Computed values

DFT (PBEsol) run on SnGeS4 [P-42c] finished: electron band mass = 0.23 m₀